Simulation summary

With HSE06, we obtain for CdMgSSe (R3m) (+1.5% biaxial strain in the (0001) plane, other dimensions held) a computed lowest direct bandgap of 2.136 eV.
With r²SCAN+D3(BJ), we obtain for cubic BRh<sub>6</sub>Zr<sub>2</sub> (Fm-3m) a mean atomic volume of 14 A^3/atom.